Task: estimate the EAM (force field) result for AgCuAl (P3̄m1).
Answer: lowest zone-centre optic mode frequency (negative when imaginary) 53.64 cm^-1

Task: estimate the HSE06 result for Sc₃Ni₂Ga (P4/mmm).
Answer: calculated electronic band gap 0.00 eV

Q: What does HSE06 give for YLuCo₄Ge₄ (Cmmm)?
A: The V/N is 15.2 Å3/atom.

Task: estimate the RS-DDH result for Zn₂SSe (R3m).
Answer: calculated electronic band gap 2.63 eV

Q: What does GFN1-xTB (tight binding) give for w-BAs ((101̄0) in-plane biaxial strain of +0.5%)?
A: The strain energy Es is 0.787 meV/atom and the half-trace of the in-plane stress tensor (compression negative) is 1.927 GPa.

Q: What does SevenNet-l3i5+D3(BJ) (machine-learned potential) give for TiP₂O₆F₂ (P3̄m1) ((0001) in-plane biaxial strain of -1.5%)?
A: The V/N is 12.9 Å3/atom.

Q: What does LDA+SOC give for zinc blende InP (F4̄3m) ((110) in-plane biaxial strain of -2%)?
A: The calculated minimum direct band gap is 0.582 eV.
In the lab, unstrained InP (F-43m) shows a band gap of 1.35 eV (300 K).

Q: What does PET-OMat-S (machine-learned potential) give for NiAg₃In₂ (P3̄m1)?
A: The modulus of rigidity (Hill average) is 15.42 GPa, the Young's modulus E in the Hill approximation is 43.76 GPa, the C11 is 136.5 GPa, the C12 is 84.41 GPa, the C13 is 57.94 GPa and the C33 is 135.3 GPa.